Simulation summary

crystal; space group; system; functional; remark; ΔEf [eV per atom]; measured
Al4Ga3As7; R3m; R3m order with 43% unlike pairs; DFT-PBE; -; -0.43; -
W2MoZrS8; P-6m2; -; r2SCAN+rVV10; doubtful: it includes the strain energy of another functional's geometry; -1.08; -
RbMg4ScAs4; P2/m; -; DFT-PBEsol; -; -0.67; -
ZrTaGe2; Pmmm; -; DFT-PBEsol; doubtful: it includes the strain energy of another functional's geometry; -0.38; -
In4Al2N3As3; P3m1; -; BLYP; doubtful: it includes the strain energy of another functional's geometry; -0.10; -
monoclinic BiSbTe3; P2/m; -; PET-OMAD-S+D3(BJ) (machine-learned potential); -; -0.17; -
ZrSnPt2S8; C2/m; -; PET-OMat-S (machine-learned potential); -; -0.61; -
As2SbTe3; P3m1; -; PBE+D3(BJ); -; -0.03; -
tetragonal ordered Cd0.8Zn0.2O; I4/mmm; -; DFT (r2SCAN); doubtful: it includes the strain energy of another functional's geometry; -1.27; -
rhombohedral Fe3PtSiS2; R-3m; -; DFT-PBEsol; -; -0.13; -
trigonal HfGeSi2O8; P3; -; DFT-PBE; -; -2.61; -
tetragonal ordered Rb0.5Na0.5H; P4/mmm; -; DFT-PBE; -; -0.08; -
monoclinic TaAl intermetallic; C2/m; -; DFT-PBEsol; -; -0.11; TaAl (phase not stated): formation enthalpy -19.2 kcal/mol, or -0.416 eV/atom (298 K)
monoclinic ordered Sn0.5Si0.5O2; P2; -; DFT (r2SCAN); -; -2.20; -
orthorhombic Si3Ge2Sn; Imm2; -; DFT-PBEsol; -; 0.07; -
orthorhombic indium aluminum arsenide (InAl5As6); Pmm2; -; SevenNet-0 (machine-learned potential); -; -0.45; -
monoclinic magnesium tin zinc oxide (Mg3SnZn2O6); Cm; -; MACE-MPA-0 (machine-learned potential); -; -2.05; -
TaW2CN2; Amm2; -; MACE-MPA-0 (machine-learned potential); -; -0.41; -
Cs2RbI3; I4/mmm; -; MACE-MPA-0+D3(BJ) (machine-learned potential); -; -1.80; -
monoclinic manganese hafnium niobium oxide (MnHfNb2O8); P2; -; PBE+U; -; -3.15; -
cubic potassium bismuth hafnium oxide (KBiHf2O6); Fm-3m; -; DFT (LDA); -; -2.93; -
Hf2P; P-62m; -; SevenNet-0 (machine-learned potential); -; -0.96; -
trigonal Zn3S2Se; P3m1; -; DFT-PBE; -; -0.77; -
trigonal In3N2P; P3m1; -; PET-OMat-S (machine-learned potential); -; 0.09; -
monoclinic Ni3WGeSi3; Pm; -; DFT-PBEsol; -; -0.32; -
hexagonal AuCu3 intermetallic; P-6m2; -; WC; -; 0.11; AuCu3 (L12, Pm-3m): formation enthalpy -26.8 kJ/mol, or -0.0694 eV/atom
hexagonal sodium magnesium vanadium oxide (NaMg4VO7); P63mc; -; PBE+U; -; -2.59; -
tetragonal sodium copper sulfide (NaCuS); P4/nmm; -; PET-OMat-S (machine-learned potential); -; -0.63; -
orthorhombic Cd7S2Se5; Immm; Immm atomic arrangement with 43% mixed pairs; RPBE; -; -0.50; -
orthorhombic chromium manganese gallium nitride (CrMn2GaN); Pmm2; -; SevenNet-l3i5 (machine-learned potential); -; -0.37; -
CsCl-type cobalt monoaluminide; -; -; DFT-PBEsol; -; -0.62; formation enthalpy -110 kJ/mol, or -0.56 eV/atom
rhombohedral Ag4SrPSb; R3m; -; DFT-PBE; doubtful: it includes the strain energy of another functional's geometry; -0.26; -